First-principles data

microporous AlPO$_{4}$ (IZA code ATO) at 360 K under a pressure of 8 bar; PBE-D3(BJ); energy above the quartz form 8.06 kJ/mol per T
LAU-type SiO2 at 243 K and 1 bar; PBE-D3(BJ); energy above the quartz form 11.5 kJ/mol per T